Simulation summary

| Compound | Space group | System | Method | Remark | Result |
|---|---|---|---|---|---|
| Ge(100)(2×1)-Cl, one Cl atop each dimer atom | - | etch step (*Ge)2GeCl2 → the surface without it + GeCl2(g) (GeCl2 leaving; once the site has reacted with 1 HCl), 1.28 nm^2 surface supercell | RPBE//r2SCAN+rVV10 | r2SCAN+rVV10 missed its lab check on barriers; a lower path may exist; includes the strain of a crowded layer | reaction barrier 0.51 eV; reverse activation barrier relative to an intermediate 0.47 eV; effective activation energy Ea,eff (largest uphill climb from any state to a later one, desorption included) 0.89 eV |
| one N2 molecule on free-standing monolayer h-BN with a ten-atom hole (two fused rings) whose 8 rim atoms each carry one H | - | the relaxed defect's two sides differ, and one is called the upper, at the transition state for passing through | r2SCAN+rVV10 | - | height of its centre of mass above the sheet's mid-plane 0.03 Å; in-plane c.m. offset from the middle of the defect 0.18 Å; acute angle between the molecule's axis and the sheet's normal 23 degrees; net Bader charge on the molecule -0.01 e; minimum distance between N of the molecule and H of the sheet 2.42 Å; N-N bond length in the molecule 1.099 Å |
| Ru (hcp) bicrystal with a (10-18) symmetric tilt boundary, rotation axis [1-210] | - | - | RPBE | the same calculation in r2SCAN missed its lab check | specific grain boundary energy 1.571 J m-2 |
| isolated Ir adatom on clean β-Si3N4(0001) | - | - | rev-vdW-DF2 | the same calculation in r2SCAN+rVV10 missed its lab check on metal adatoms; the surface is metastable, as it has a lower form | ΔE_ads from the free atom (negative = exothermic) -6.217 eV |
| amorphous phase of InGaZnO4 (270 K/ps quench) | - | O atom (bonded to 1 In, 1 Ga and 1 Zn at 1.83 to 2.17 Å), defect-free quenched configuration #1 | LAK on r2SCAN geometries | such values missed their lab check; a learned potential made the glass | ¹⁷O QCC (C_Q) 3.56 MHz |
| homogeneous gas reaction in which Ni(CO)3 oxidatively adds SiH2Cl2 to afford NiH(SiHCl2)(CO)3 | - | - | collision-limit rate theory on ωB97M-V//ωB97X-D3(BJ) | this method missed its lab check on rates; no saddle was found, and the real rate may be far lower; may be far slower at low pressure; the bond is only partly broken in the product | log10 P_rxn per collision (upper limit, 100 °C, high-P limit) -1.3; log10 P_rxn per collision (upper limit, 200 °C, high-P limit) -2.0; log10 P_rxn per collision (upper limit, 300 °C, high-P limit) -2.5; log10 P_rxn per collision (upper limit, 400 °C, high-P limit) -2.8 |
| cubic AlScAu2 | Fm-3m | at the r2SCAN equilibrium geometry | r2SCAN + Boltzmann transport with a constant mean free path | not checked against measurements | orbital magnetoresistance with the field perpendicular to the current (three-axis average, field × mean free path = 100 T nm) 1.3 %; orbital magnetoresistance with the field perpendicular to the current (three-axis average, field × mean free path = 1000 T nm) 40 %; orbital Δρ/ρ (B ∥ I, three-axis average, Bℓ = 100 T nm) 0.83 %; orbital Δρ/ρ (B ∥ I, three-axis average, Bℓ = 1000 T nm) 10 % |
| cubic TiN | Fm-3m | vacancy-assisted Fe migration, on the N sublattice, in a pair with one N vacancy | PBEsol on r2SCAN geometries | the same calculation in r2SCAN missed its lab check | extrinsic diffusion activation energy (fixed vacancy concentration) 2.33 eV |
| a-HfO2 (6.7 OH/nm²) | - | reaction O-[C4H12NSi]* + HfCp(NMe2)3 → O-Hf(C5H5)(NMe2)2* + [C4H12NSi]NMe2 (HfCp(NMe2)3 = (cyclopentadienyl)tris(dimethylamido)hafnium) at a full inhibitor layer of bis(dimethylamino)dimethylsilane (bound by SiMe2(NMe2)2 + H* → SiC4H12N* + C2H7N; 1.7 per nm²), less one molecule per cell,, simulation cell cross-section 1.19 nm² | HSE06-D3(BJ)//r2SCAN+rVV10 | not checked against measurements; one patch of a glass that a learned potential made | reaction energy from the separated reactants to the adsorbed products -1.38 eV; reaction energy between isolated reactants and isolated products -0.02 eV |
| gas-phase reaction SiCl3N(C(CH3)(NCH(CH3)2))(CH(CH3)2) → SiCl3NHCH(CH3)2 + CH3CH(CH3)NCCH2 | - | - | r2SCAN+rVV10//PBE0-D3(BJ) | not checked against measurements | 298 K enthalpy of reaction 138.4 kJ/mol |
| Rh(acac)3 on Rh(111) | - | acac: acetylacetonate | RPBE//rev-vdW-DF2 | the same calculation in rev-vdW-DF2 missed its lab check | adsorption energy E_ads (negative = bound) 1.55 eV; E_form using solid Rh and CH4, H2O and H2 gases as references 21.21 eV |
| In(NH2OH)2(H2O)4³⁺ (aq) | - | octahedral, singlet, ligand bound by 2 O on N, protonated at amine N ×2; ligand, in any protonation state: hydroxylamine | ωB97M-V/SMD//B3LYP-D4 with no outer waters | - | energy of the highest occupied molecular orbital -11.208 eV; E_LUMO (possibly a diffuse state) -0.100 eV; implicit-solvent free energy of solvation -1835.0 kJ/mol; electric dipole moment with respect to the center of mass 9.30 D |
| the reaction Mo((CH3)3CN)2(N(CH3)2)2(g) + 14 N2H4(g) → Mo(s) + HN(CH3)2(g) + CH3NCH2(g) + 8 HCN(g) + 22 NH3(g) | - | - | r2SCAN+rVV10//rev-vdW-DF2 | this method missed its lab check, putting depositions too far uphill | E_elec(products) − E_elec(reactants) -6.40 eV; free energy change of the reaction at 200 °C, 1 bar of each gas -20.40 eV; free energy change of the reaction at 300 °C, 1 bar of each gas -22.99 eV; free energy change of the reaction at 400 °C, 1 bar of each gas -25.57 eV |
| the gas-phase dissociative ionization e⁻ + WO2H2 → W(O)H2⁺ + O + 2 e⁻ | - | - | r2SCAN-D4//ωB97X-D3(BJ) | not checked against measurements | reaction threshold energy from thermochemistry at 0 K 16.03 eV |
| cubic Au | Fm-3m | titanium on a gold site at a coherent twin boundary (CTB) on (111) | PBEsol on r2SCAN geometries | not checked against measurements | segregation energy at the site closest to the fault plane (negative = bound) 0.071 eV; minimum segregation energy among sites near the fault, negative if attractive 0.018 eV |
| gas-phase silyl group transfer between TiF4 and SiH4 producing Ti(SiH3)F3 and HF | - | - | PBE0-D3(BJ)//ωB97X-D3(BJ) | not checked against measurements | Δ‡H at 298 K (singlet PES, referenced to separated reactants) 190.7 kJ/mol |